DFT results

formula	case	method	remark	electric quadrupole interaction constant C_Q(⁶⁷Zn) [MHz]
InGaZnO₄ (amorphous, low density, 5.53 g/cm³)	Zn atom (bonded to 4 O at 1.96 to 2.26 Å), defect-free, quenched sample 4	LAK on r2SCAN geometries	such values missed their lab check; a learned potential made the glass	30.9